WC run on CoFePt (space group P3m1, No. 156) finished: density of states within about 0.2 eV of the Fermi level = 1.182 states/eV per atom, mean Fermi velocity = 2.737 10⁵ m/s, spin polarisation near the Fermi level = -62.65 %, largest spin moment on one atom = 2.704 μB
rev-vdW-DF2 run on BrNi2P (space group P-6m2, No. 187) finished: density = 5.161 g/cm³, mean distance to the nearest neighbour = 2.248 Å, lattice constant a = 3.779 Å, lattice constant c = 17.82 Å, mean distance from the Ni site to its first shell of neighbours = 2.267 Å